r²SCAN gives Ni5Ga2Sn (I4/mmm) a reflectance (450 nm) of 41 %, a reflectance (550 nm) of 56 %, a reflectance (633 nm) of 61 % and a reflectance (650 nm) of 61 %.
r²SCAN gives Ca$_2$PdAs$_2$ (C2/m) a nearest neighbours (Pd–As) of 2.49 Å and a nearest neighbours (Ca–As) of 2.93 Å.